Calculated properties

Calculations on the F(O)–Sc(Hf) center in ferroelectric orthorhombic HfO2 (in its lowest form at each charge) with HSE06 hybrid DFT (remark: not checked against measurements) yield a CTL (0/-2) referenced to the valence band edge, cell volume changed hydrostatically by -1.5% of 5.699 eV, a CTL (0/-2) referenced to the valence band edge, cell volume changed hydrostatically by +1.5% of 5.602 eV, a (0/-2) charge transition level above the VBM at -2% biaxial strain in the (001) plane of 5.599 eV, a (0/-2) charge transition level above the VBM at +2% biaxial strain in the (001) plane of 5.631 eV, a (0/-2) charge transition level above the VBM at -1% strain under uniaxial stress along [100] of 5.631 eV and a (0/-2) charge transition level above the VBM at +1% strain under uniaxial stress along [100] of 5.663 eV.